Crystal	Space group	System	Method	Elastic strain energy [meV per atom]	Mean in-plane stress (negative in compression) [GPa]
NaLa2TaO6	P21/c	-1.5% biaxial strain in the (001) plane	PBEsol	4.327	-3.184